First-principles data

compound; symmetry; method; remark; magnetic moment [μB per atom]
thiospinel CuIr2S4; Fd-3m; r²SCAN; -; 0.00
PrW4C4; I4/m; r²SCAN; 4f moments left out; 0.00
SrAu5; F-43m; r²SCAN; -; 0.00
RhBO3; R-3c; r²SCAN; -; 0.00
SrCaAg2I6; R-3; r²SCAN+rVV10; -; 0.00
WI6 (tungsten hexaiodide); R-3; r²SCAN+rVV10; -; 0.00
NaBe2F5; C2/c; r²SCAN; -; 0.00
LiTlMoO4; R3; r²SCAN; -; 0.00
Cs4(N3)3Br; Im-3; PBEsol; -; 0.00
Pt2TiGa; P63/mmc; r²SCAN+rVV10; -; 0.00
Li2TiHg3; P4/mmm; r²SCAN; the magnetic order is undecided; 0.21
KTiO(BO3); P3c1; r²SCAN; -; 0.00